Computed values

According to r2SCAN, Ti4TaN5(10-10) surface (P6_3/mmc) has a vacuum work function of 3.82 eV.